Simulation summary

## pristine am-InGaZnO4 surface, surface Ga atom (bonded to 3 O, and to N of the adsorbate; 1.8 Å below the adsorbate-free surface's top heavy atom) beside reacted Ta(NMe2)5 (split into C8H24N4Ta (on Ga and O) and C2H6N (on Ga)), coverage 0.86 per nm²
PBEsol ΔSCF on r²SCAN+rVV10 geometries results
remark: its lab check passed, but had no case like this; one small patch, and a learned potential made the glass; other products may be lower
Ga 2p3/2 CLS relative to the substrate component: -0.28 eV